Relaxed structures from a DFT study of the reaction La-O + CH3OH → La-OCH3 + H-O of one molecule with one La-O bond in amorphous La2O3

They can include metastable forms, forms that only their symmetry keeps from distorting, and reference structures, such as a clean host or a free molecule. Many lattices were held, and may come from another functional. Learned potentials proposed many of the starting structures, and made any amorphous part.

A cell of the film after the reaction (1 C, 4 H, 42 La and 64 O atoms), relaxed in r2SCAN+rVV10:
111
Lattice="12.0171 0.1609 -0.1088 0.163 12.4948 -0.0899 -0.1072 -0.0915 12.3697" pbc="T T T"
O 4.824 6.582 -0.08
O 11.269 2.572 -0.02
O 3.126 10.406 0.107
O 12.017 11.939 0.23
O 6.032 12.329 0.336
O 2.49 0.832 0.443
O 9.051 12.485 0.353
O 6.518 8.947 0.635
O 9.86 9.147 0.641
La 3.252 8.012 0.745
O 8.024 3.021 0.997
La 11.509 7.266 1.009
O 8.107 6.19 1.204
O 11.024 4.902 1.592
La 10.544 10.939 1.858
La 1.863 11.734 1.912
La 4.055 1.914 2.001
O 4.225 4.394 2.023
La 5.415 10.7 1.992
La 6.579 4.508 2.093
O 0.647 9.615 2.133
La 11.727 2.503 2.216
O 1.663 6.838 2.252
La 8.257 8.335 2.281
La 7.978 0.999 2.42
O 7.838 10.821 2.44
O 3.833 8.879 2.784
O 2.029 2.631 2.99
O 6.151 2.331 3.078
O 10.343 7.434 3.15
O 3.827 12.326 3.166
La 2.456 4.998 3.348
O 9.834 2.287 3.469
O 0.097 0.269 3.576
La 10.004 5.021 3.679
La 1.717 8.56 3.913
O 7.643 4.782 4.201
O 5.647 10.452 4.234
O 10.152 10.534 4.19
O 0.222 4.182 4.51
O 7.556 8.157 4.53
O 7.951 0.512 4.675
O 3.293 6.558 4.914
La 4.982 8.318 4.851
La 7.808 10.713 4.992
La 10.345 0.324 5.25
La 1.37 2.123 5.26
La 10.317 8.437 5.302
La 6.888 2.637 5.371
La 4.285 11.816 5.533
O 3.104 9.628 5.696
O 10.124 6.085 5.782
O 0.504 7.759 5.802
La 7.668 6.223 6.189
O 5.365 1.223 6.543
O 2.531 3.803 6.468
La 0.456 5.473 6.528
O 11.578 1.794 6.642
O 2.494 0.701 6.72
O 6.03 4.439 6.718
O 9.154 11.741 6.822
O 5.722 7.383 6.909
O 6.217 10.875 6.889
O 12.043 10.863 6.974
La 3.993 5.696 7.17
O 8.871 8.53 7.299
O 8.192 2.358 7.35
La 1.621 8.933 7.565
La 3.868 2.238 8.045
La 7.143 0.232 8.111
O 1.938 6.575 8.093
La 10.248 3.135 8.268
La 0.841 0.088 8.354
O 8.422 5.449 8.361
La 6.367 9.193 8.406
La 10.186 10.439 8.369
O 11.421 5.194 8.455
O 3.937 8.724 8.728
La 6.864 3.874 8.933
O 4.42 4.375 9.105
O 11.76 8.562 9.125
La 9.704 7.129 9.159
H 3.154 10.084 9.292
O 5.842 1.678 9.482
O 11.731 1.901 9.549
O 2.375 10.678 9.472
O 2.651 1.133 9.744
H 4.713 7.033 9.68
O 11.655 11.576 9.771
O 8.69 11.787 9.808
C 4.135 7.972 9.87
O 5.875 10.884 10.044
La 0.816 6.11 10.146
O 7.88 8.48 10.16
O 8.854 2.657 10.297
H 3.194 7.621 10.334
H 4.674 8.545 10.661
La 10.25 0.611 11.119
La 4.072 12.065 11.051
O 6.701 4.58 11.226
O 10.557 6.214 11.22
La 1.27 2.232 11.346
O 1.872 4.418 11.298
La 0.765 9.973 11.262
La 4.217 4.423 11.472
La 6.846 1.703 11.615
La 7.64 10.572 11.644
La 6.864 6.924 11.691
O 1.143 7.729 11.872
La 9.486 4.247 12.115
O 4.772 2.356 12.243

A cell of the film after the reaction (1 C, 4 H, 42 La and 64 O atoms), relaxed in r2SCAN+rVV10:
111
Lattice="12.0171 0.1609 -0.1088 0.163 12.4948 -0.0899 -0.1072 -0.0915 12.3697" pbc="T T T"
O 11.467 2.487 -0.064
O 5.34 2.793 0.188
O 5.114 6.295 0.216
O 3.305 10.213 0.16
O 0.241 11.737 0.333
O 6.197 12.259 0.287
O 2.847 0.689 0.371
O 9.285 12.359 0.379
O 6.666 8.859 0.633
O 10.001 9.051 0.693
La 3.447 7.813 0.79
O 8.268 2.885 0.97
La 11.66 7.163 1.009
O 8.306 6.09 1.171
O 11.201 4.802 1.596
La 10.763 10.849 1.877
La 2.05 11.648 1.862
La 4.217 1.838 2.042
La 6.667 4.388 1.955
La 5.559 10.611 1.974
La 11.798 2.355 2.193
O 0.818 9.534 2.166
O 1.8 6.751 2.271
La 8.395 8.198 2.287
La 8.13 0.862 2.422
O 7.949 10.728 2.427
O 4.406 4.228 2.535
O 3.986 8.743 2.814
O 2.071 2.464 2.902
O 6.351 2.173 3.046
O 10.494 7.341 3.171
O 3.988 12.235 3.196
La 2.484 4.858 3.393
O 9.941 2.152 3.531
O 0.199 0.125 3.556
La 10.137 4.916 3.653
La 1.857 8.459 3.942
O 7.816 4.699 4.15
O 5.781 10.294 4.231
O 10.277 10.435 4.18
O 0.316 4.01 4.574
O 7.628 8.037 4.559
O 8.044 0.384 4.706
La 5.088 8.183 4.825
O 3.342 6.46 4.949
La 7.94 10.588 4.985
La 10.445 0.24 5.241
La 1.49 1.922 5.231
La 7.044 2.58 5.289
La 10.504 8.378 5.316
La 4.475 11.695 5.544
O 10.265 6.004 5.786
O 0.648 7.65 5.832
O 3.306 9.496 5.753
La 7.86 6.133 6.131
O 2.643 3.621 6.42
O 5.537 1.162 6.538
La 0.583 5.377 6.518
O 11.745 1.607 6.648
O 6.238 4.435 6.643
O 2.635 0.517 6.702
O 9.326 11.608 6.832
O 6.403 10.819 6.916
La 4.059 5.384 7.049
O 5.736 7.361 7.077
O 0.171 10.469 7.103
O 8.405 2.288 7.267
O 8.999 8.439 7.293
La 1.794 8.847 7.643
La 7.369 0.214 8.042
La 4.013 2.005 8.072
O 2.178 6.454 8.116
H 5.631 7.098 8.052
La 10.483 2.966 8.255
O 8.553 5.42 8.301
La 1.189 12.35 8.298
La 10.318 10.306 8.414
O 11.607 5.058 8.451
La 6.83 9.178 8.492
La 7.076 3.781 8.861
O 4.588 4.125 8.966
La 9.939 6.981 9.15
O 11.951 8.414 9.142
H 4.117 8.605 9.226
O 6.001 1.568 9.511
O 2.436 10.407 9.482
O 5.518 7.09 9.605
O -0.056 1.578 9.652
O 2.833 0.883 9.75
O 11.739 11.44 9.791
O 8.79 11.691 9.793
C 4.428 7.875 9.999
O 6.068 10.58 10.103
O 9.052 2.527 10.223
La 1.025 5.945 10.169
H 3.526 7.273 10.216
O 8.319 8.486 10.203
H 4.662 8.508 10.877
La 4.154 11.651 10.926
La 10.414 0.521 11.111
O 7.017 4.55 11.099
O 10.785 6.09 11.208
La 0.958 9.804 11.192
O 2.155 4.236 11.255
La 4.49 4.411 11.274
La 1.493 2.049 11.366
La 6.985 1.586 11.626
La 7.053 6.873 11.623
La 7.88 10.472 11.733
O 1.361 7.549 11.877
La 9.634 4.145 12.083

A cell of the film with the gas or its products, at a minimum along the reaction's path (1 C, 4 H, 42 La and 64 O atoms), relaxed in r2SCAN+rVV10:
111
Lattice="12.0171 0.1609 -0.1088 0.163 12.4948 -0.0899 -0.1072 -0.0915 12.3697" pbc="T T T"
O 11.354 2.509 0.003
O 4.903 6.464 0
O 3.167 10.402 0.149
O 5.294 2.697 0.245
O 12.107 11.885 0.221
O 6.072 12.27 0.29
O 2.689 0.872 0.392
O 9.127 12.441 0.396
La 3.248 7.916 0.681
O 6.559 8.916 0.654
O 9.842 9.121 0.721
La 11.452 7.185 1.047
O 8.168 2.949 1.067
O 8.142 6.156 1.258
O 11.028 4.82 1.657
La 10.621 10.907 1.914
La 1.906 11.775 1.895
La 5.408 10.637 2.002
La 4.098 1.894 2.092
La 6.593 4.399 2.07
O 0.723 9.681 2.239
La 11.675 2.458 2.272
O 4.251 4.342 2.274
O 1.657 6.805 2.275
La 8.259 8.296 2.342
La 8.01 0.912 2.483
O 7.824 10.808 2.475
O 3.897 8.78 2.754
O 1.984 2.533 2.986
O 6.214 2.241 3.149
O 10.332 7.388 3.231
O 3.853 12.276 3.22
La 2.408 4.952 3.38
O 0.035 0.193 3.557
O 9.816 2.247 3.616
La 10 4.974 3.742
La 1.779 8.518 3.907
O 7.666 4.742 4.241
O 10.154 10.481 4.218
O 5.657 10.362 4.255
O 0.22 4.099 4.587
O 7.564 8.103 4.6
O 7.972 0.436 4.741
La 5.011 8.223 4.849
O 3.3 6.485 4.939
La 7.821 10.65 5.019
La 10.353 0.273 5.303
La 1.393 2.053 5.284
La 10.354 8.402 5.347
La 6.975 2.587 5.399
La 4.345 11.741 5.581
O 0.538 7.728 5.81
O 3.187 9.546 5.774
O 10.153 6.054 5.858
La 7.698 6.172 6.228
O 2.565 3.707 6.486
O 5.435 1.172 6.612
La 0.5 5.434 6.564
O 2.538 0.626 6.737
O 11.638 1.696 6.7
O 6.117 4.389 6.751
O 6.273 10.825 6.93
O 9.188 11.638 6.877
O 5.701 7.37 7
O 12.092 10.768 7.001
La 4.044 5.562 7.128
O 8.277 2.263 7.39
O 8.854 8.475 7.363
La 1.641 8.883 7.57
O 2.056 6.543 8.022
La 3.913 2.151 8.076
La 7.201 0.173 8.159
La 10.328 3.089 8.303
La 0.893 0.02 8.378
O 8.522 5.32 8.351
La 6.623 9.115 8.402
La 10.238 10.355 8.427
O 11.551 5.152 8.528
H 4.151 8.231 8.727
La 6.941 3.782 8.958
O 4.484 4.285 9.113
O 11.819 8.469 9.099
La 9.82 6.986 9.182
O 2.54 10.549 9.43
O 5.846 1.578 9.612
O 11.797 1.827 9.574
H 4.537 6.796 9.678
O 2.695 1.049 9.761
C 4.176 7.843 9.774
H 2.995 9.747 9.764
O 11.735 11.488 9.791
O 8.757 11.705 9.847
O 5.953 10.713 10.038
La 1.024 6.19 10.181
O 8.021 8.412 10.202
O 8.927 2.57 10.315
H 4.954 8.432 10.316
O 2.955 7.952 10.41
La 4.158 11.951 11.013
La 10.336 0.537 11.144
O 6.854 4.593 11.183
O 1.988 4.409 11.339
O 10.556 6.145 11.257
La 0.864 9.887 11.284
La 1.328 2.221 11.365
La 4.333 4.362 11.461
La 6.972 1.618 11.691
La 6.948 6.886 11.733
La 7.72 10.497 11.704
O 0.942 7.71 12.042
La 9.533 4.182 12.128

A cell of the film after the reaction (1 C, 4 H, 42 La and 64 O atoms), relaxed in r2SCAN+rVV10:
111
Lattice="12.0171 0.1609 -0.1088 0.163 12.4948 -0.0899 -0.1072 -0.0915 12.3697" pbc="T T T"
O 11.328 2.461 0.026
O 4.898 6.496 -0.021
O 3.231 10.414 0.193
O 12.086 11.731 0.216
O 6.114 12.257 0.385
O 9.127 12.418 0.397
O 2.48 0.819 0.457
O 6.582 8.878 0.64
La 3.241 7.9 0.683
O 9.804 9.06 0.752
O 8.047 2.937 1.055
La 11.447 7.171 1.057
O 8.132 6.121 1.255
O 11.016 4.786 1.663
La 10.597 10.842 1.901
La 1.871 11.695 1.932
La 4.095 1.835 2.028
O 4.272 4.279 1.984
La 5.398 10.588 2.008
La 6.628 4.444 2.151
La 11.741 2.453 2.272
O 1.672 6.751 2.266
La 8.238 8.261 2.353
O 0.693 9.619 2.352
La 7.984 0.891 2.456
O 7.843 10.769 2.487
O 3.926 8.718 2.772
O 2.072 2.557 3.024
O 6.182 2.267 3.13
O 10.316 7.352 3.247
O 3.859 12.242 3.192
La 2.497 4.923 3.327
O 0.095 0.234 3.609
O 9.842 2.252 3.553
La 10.036 4.946 3.771
La 1.81 8.45 3.933
O 10.156 10.473 4.237
O 7.675 4.744 4.269
O 5.665 10.353 4.259
O 0.283 4.134 4.562
O 7.571 8.091 4.635
O 7.984 0.446 4.719
O 3.381 6.419 4.915
La 5.039 8.223 4.891
La 7.835 10.652 5.016
La 10.373 0.278 5.284
La 1.418 2.066 5.289
La 10.364 8.387 5.346
La 6.965 2.57 5.409
La 4.344 11.739 5.567
O 0.547 7.701 5.823
O 3.206 9.519 5.792
O 10.154 6.028 5.886
La 7.711 6.171 6.267
O 2.573 3.706 6.54
O 5.438 1.15 6.579
La 0.513 5.415 6.586
O 2.558 0.636 6.732
O 11.628 1.742 6.683
O 6.111 4.377 6.767
O 6.272 10.801 6.93
O 9.209 11.658 6.865
O 5.714 7.369 7.052
O 0.095 10.622 7.095
La 4.049 5.566 7.173
O 8.267 2.288 7.393
O 8.865 8.485 7.387
La 1.645 8.888 7.581
O 2.057 6.545 8.033
La 7.21 0.16 8.146
La 3.931 2.156 8.079
La 10.313 3.092 8.327
La 0.9 0.06 8.361
O 8.473 5.372 8.431
La 6.612 9.119 8.43
La 10.267 10.368 8.411
O 11.535 5.157 8.547
H 4.051 8.381 8.789
La 6.916 3.788 8.981
O 11.832 8.483 9.095
O 4.477 4.291 9.152
La 9.82 7.012 9.22
H 3.547 10.414 9.17
O 2.611 10.66 9.276
O 5.899 1.579 9.524
O 11.773 1.834 9.59
H 4.575 6.968 9.705
O 2.685 1.113 9.777
C 4.109 7.973 9.831
O 11.805 11.482 9.768
O 8.769 11.674 9.847
O 5.888 10.787 10.046
La 1.011 6.199 10.194
O 7.982 8.408 10.228
O 8.906 2.556 10.342
H 4.821 8.629 10.383
O 2.887 7.924 10.459
La 4.178 12.137 11.135
La 10.363 0.475 11.165
La 1.028 9.878 11.183
O 6.753 4.459 11.288
O 10.515 6.121 11.285
La 1.311 2.248 11.365
O 1.935 4.451 11.389
La 4.28 4.33 11.535
La 6.935 1.637 11.652
La 6.927 6.84 11.727
La 7.694 10.487 11.712
O 0.9 7.749 12.059
O 4.771 2.18 12.207
La 9.524 4.146 12.158

A cell of the film with the gas or its products, at a minimum along the reaction's path (1 C, 4 H, 42 La and 64 O atoms), relaxed in r2SCAN+rVV10:
111
Lattice="12.0258 0.2305 0.2286 0.2256 12.416 -0.3189 0.2432 -0.3298 12.134" pbc="T T T"
O 0.142 3 0.069
O 5.552 1.61 0.212
La 6.477 10.206 0.332
O 4.444 8.913 0.396
O 9.924 1.187 0.527
O 1.69 6.592 0.549
La 2.087 8.949 0.539
O 6.67 5.936 0.766
La 10.508 10.003 0.751
O 7.773 3.281 0.882
O 9.585 5.412 0.889
La 0.116 0.628 1.044
La 3.732 0.406 1.128
O 8.409 9.205 1.327
La 7.671 1.141 1.423
La 2.016 3.688 1.677
La 11.432 6.538 1.683
La 4.947 7.024 1.842
O 2.383 11.315 1.956
O 5.726 11.767 2.038
O 11.247 11.65 2.294
O 11.845 8.768 2.41
O 3.45 5.325 2.687
La 8.04 4.901 2.787
O 2.811 8.488 2.812
O 3.505 2.145 2.927
O 0.687 4.978 3.015
O 0.29 1.871 3.057
O 6.052 8.779 3.137
La 0.752 10.261 3.435
La 4.273 10.213 3.476
La 8.064 10.065 3.581
O 8.041 0.102 3.728
O 5.995 6.011 3.687
O 10.02 6.299 3.751
La 1.878 6.741 3.926
O 6.518 2.986 4.004
O 9.324 3.08 4.031
La 10.287 0.785 4.24
La 5.675 0.79 4.351
La 4.602 4.254 4.397
La 11.213 4.263 4.746
La 1.96 1.359 4.755
O 3.856 12.161 4.89
O 10.288 10.511 4.979
O 6.386 10.992 4.977
O 0.521 12.128 4.964
La 10.52 7.988 5.426
O 0.838 8.787 5.383
O 7.702 5.534 5.543
La 6.118 7.665 5.461
O 8.169 8.8 5.572
O 4.141 9.079 5.61
O 3.177 6.074 5.732
O 3.45 2.902 5.974
La 8.005 2.941 5.989
O 0.554 2.768 6.095
O 12 6.057 6.089
H 9.573 5.942 6.221
H 6.517 4.955 6.346
O 9.48 1.064 6.427
La 8.245 11.697 6.44
C 8.521 6.062 6.52
O 6.404 1.151 6.657
H 8.316 7.118 6.726
O 5.972 4.347 6.935
La 11.745 10.979 6.888
La 4.821 11.139 6.859
La 1.853 4.515 6.977
O 9.943 3.851 7.06
La 2.496 8.199 7.071
H 8.466 5.505 7.468
La 4.7 2.453 7.934
O 10.432 7.991 7.899
La 11.022 2.007 8.031
O 6.158 7.509 7.966
O 9.781 11.099 8.099
O 1.018 9.704 8.207
O 6.849 10.902 8.221
O 3.739 9.751 8.323
La 10.803 5.584 8.404
O 1.141 6.287 8.621
La 8.447 9.034 8.75
O 3.952 0.418 8.896
O 2.906 3.718 8.874
La 6.597 5.503 9.061
O 0.383 0.22 9.171
O 11.771 3.7 9.556
La 2.319 11.135 9.682
O 6.121 3.129 9.764
O 8.869 5.774 9.798
O 9.536 1.634 9.868
La 12.014 8.457 9.9
La 4.909 8.502 9.958
La 6.104 0.131 10.261
La 1.691 2.244 10.291
La 10.287 11.953 10.277
O 4.867 6.066 10.411
O 2.543 8.138 10.403
La 2.627 5.625 10.543
O 9.938 9.525 10.484
O 7.185 8.344 10.68
O 5.012 11.011 11.023
O 0.54 10.33 11.299
O 8.036 11.682 11.409
La 10.121 3.125 11.639
O 2.224 0.424 11.738
O 3.339 3.518 11.777
La 8.712 6.852 11.865
O 11.136 7.509 11.917
La 5.785 3.565 11.952

A cell of the film with the gas or its products, at a minimum along the reaction's path (1 C, 4 H, 42 La and 64 O atoms), relaxed in r2SCAN+rVV10:
111
Lattice="12.3345 0.0095 0.8775 -0.0024 11.913 -0.1963 0.8781 -0.1907 12.3965" pbc="T T T"
O 1.353 3.515 0.072
H 1.884 10.363 0.326
O 8.08 3.607 0.54
La 4.887 7.9 0.478
O 5.153 3.596 0.563
La 10.829 10.454 0.778
La 1.3 1.336 0.92
La 3.061 4.644 1.122
O 1.117 6.135 1.123
O 2.216 8.466 1.072
C 2.05 9.822 1.28
O 5.885 0.644 1.516
O 9.24 6.113 1.485
La 11.524 5.06 1.581
H 1.112 10.052 1.836
H 2.926 10.213 1.813
O 8.823 9.543 1.895
La 9.416 2.244 2.032
La 6.878 5.023 1.992
O 3.084 0.482 2.073
H 3.049 7.386 2.164
O 4.902 9.671 2.17
O 6.674 7.46 2.259
La 6.99 10.848 2.509
O 3.647 6.709 2.552
La 0.583 7.7 2.733
O 11.398 9.127 2.679
O 2.223 3.223 2.958
La 4.593 1.924 3.153
O 9.075 0.355 3.424
O 10.975 3.436 3.362
La 9.01 7.71 3.413
O 5.022 4.383 3.546
O 12.505 0.405 3.638
O 7.983 3.328 3.643
La 2.035 11.295 3.968
La 5.226 8.068 4.074
O 10.956 6.469 4.158
La 10.752 10.864 4.184
O 6.205 0.644 4.36
La 2.821 5.074 4.575
O 7.591 6.196 4.696
O 1.388 6.989 4.802
O 6.679 9.731 4.908
La 12.393 2.471 4.995
La 9.597 4.665 5.099
O 3.516 9.653 5.056
O 3.554 0.859 5.16
La 8.088 1.424 5.34
O 9.625 9.01 5.254
La 6.136 4.681 5.597
O 12.553 9.878 5.649
O 0.816 0.781 5.686
O 1.206 3.766 5.685
O 4.205 6.64 5.943
La 5.1 11.257 5.869
O 9.848 -0.073 6.328
O 4.013 3.811 6.312
O 10.71 3.16 6.544
La 11.322 7.822 6.464
O 7.823 3.475 6.59
La 2.297 8.296 6.597
La 2.4 2.117 6.843
La 8.362 10.129 6.811
O 10.087 5.957 7.121
O 6.945 0.32 7.319
La 11.772 11.31 7.726
O 0.966 9.859 7.967
La 12.078 4.654 8.143
O 10.362 9.298 8.105
La 3.823 5.334 8.166
O 4.323 10.733 8.219
O 12.678 6.931 8.258
O 1.824 4.087 8.447
La 9.037 2.596 8.477
La 8.467 6.674 8.643
O 7.516 9.015 8.741
O 6.024 6.2 8.796
O 3.119 7.529 8.834
O 1.371 0.979 8.854
La 5.229 8.654 9.153
La 5.511 0.957 9.299
O 10.013 0.359 9.419
O 4.389 3.22 9.45
O 10.986 3.238 9.734
O 8.549 4.622 9.66
La 2.26 10.873 9.738
O 7.178 2.345 9.988
La 11.984 8.117 10.137
La 2.292 2.765 10.268
La 8.721 10.513 10.322
O 9.935 6.92 10.402
La 6.307 4.573 10.654
O 6.658 11.703 10.692
O 1.059 9.177 10.95
La 11.497 1.286 11.065
O 3.687 0.564 11.194
O 4.407 9.109 11.184
La 2.38 7.203 11.323
La 10.225 4.754 11.415
O 10.486 9.505 11.421
O 4.399 5.895 11.624
O 12.583 6.142 11.8
O 7.404 6.094 12.133
O 7.378 9.292 12.074
La 7.649 1.68 12.187
La 5.232 11.037 12.437
O 9.793 0.462 12.517
La 9.095 7.776 12.548
O 13.078 0.155 12.563
O 11.72 3.037 12.598

A cell of the film after the reaction (1 C, 4 H, 42 La and 64 O atoms), relaxed in r2SCAN+rVV10:
111
Lattice="12.3345 0.0095 0.8775 -0.0024 11.913 -0.1963 0.8781 -0.1907 12.3965" pbc="T T T"
O 1.353 3.513 0.077
H 1.878 10.367 0.349
O 8.082 3.588 0.54
La 4.881 7.875 0.464
O 5.145 3.567 0.574
La 10.793 10.464 0.769
La 1.307 1.331 0.915
La 3.059 4.642 1.124
O 1.116 6.141 1.122
O 2.213 8.469 1.087
C 2.046 9.822 1.301
O 5.895 0.632 1.521
O 9.238 6.105 1.482
La 11.525 5.063 1.578
H 2.924 10.213 1.833
O 8.788 9.538 1.86
H 1.109 10.051 1.859
La 9.424 2.248 2.041
La 6.877 5.014 1.986
O 3.09 0.483 2.082
O 4.928 9.68 2.115
H 3.045 7.388 2.173
O 6.663 7.448 2.25
La 7 10.871 2.548
O 3.646 6.709 2.555
La 0.57 7.708 2.731
O 11.37 9.137 2.678
O 2.228 3.232 2.963
La 4.598 1.934 3.146
O 9.078 0.355 3.437
O 10.977 3.447 3.368
La 9.012 7.717 3.398
O 5.023 4.386 3.546
O 12.516 0.422 3.644
O 7.985 3.332 3.653
La 2.039 11.313 3.976
La 5.232 8.066 4.065
O 10.953 6.475 4.153
La 10.771 10.88 4.194
O 6.208 0.663 4.374
La 2.823 5.088 4.578
O 7.594 6.214 4.708
O 1.389 7.009 4.796
O 6.679 9.746 4.884
La 12.4 2.486 4.996
O 3.527 9.663 5.041
La 9.599 4.675 5.102
O 3.56 0.869 5.171
O 9.633 9.017 5.239
La 8.095 1.438 5.354
La 6.139 4.685 5.591
O 0.819 0.794 5.692
O 1.208 3.781 5.691
O 12.554 9.892 5.657
O 4.211 6.653 5.935
La 5.099 11.264 5.879
O 9.854 -0.063 6.335
O 4.014 3.829 6.317
O 10.713 3.169 6.547
La 11.325 7.833 6.469
O 7.824 3.487 6.6
La 2.307 8.307 6.599
La 2.404 2.131 6.85
La 8.357 10.129 6.782
O 10.095 5.964 7.121
O 6.947 0.323 7.323
La 11.776 11.319 7.732
O 0.968 9.861 7.969
La 12.076 4.659 8.149
O 10.356 9.313 8.106
La 3.828 5.342 8.173
O 4.332 10.722 8.224
O 12.686 6.938 8.254
La 9.04 2.587 8.482
O 1.827 4.093 8.452
La 8.457 6.658 8.632
O 7.511 9.002 8.682
O 6.023 6.192 8.811
O 3.129 7.536 8.832
O 1.378 0.981 8.861
La 5.241 8.656 9.188
La 5.51 0.945 9.313
O 10.015 0.363 9.43
O 4.391 3.209 9.451
O 10.988 3.235 9.737
O 8.546 4.609 9.658
La 2.264 10.862 9.753
O 7.182 2.33 9.996
La 11.982 8.113 10.139
La 2.293 2.767 10.268
La 8.72 10.477 10.267
O 9.931 6.909 10.389
La 6.309 4.549 10.658
O 6.665 11.681 10.697
O 1.038 9.176 10.953
La 11.503 1.284 11.072
O 3.691 0.558 11.203
O 4.343 9.128 11.187
La 2.376 7.215 11.328
La 10.22 4.746 11.416
O 10.467 9.498 11.405
O 4.397 5.896 11.619
O 12.579 6.143 11.796
O 7.336 9.184 11.92
O 7.406 6.046 12.148
La 7.668 1.65 12.188
La 5.232 11.021 12.449
O 9.823 0.454 12.549
La 9.08 7.761 12.529
O 13.081 0.149 12.568
O 11.723 3.037 12.601
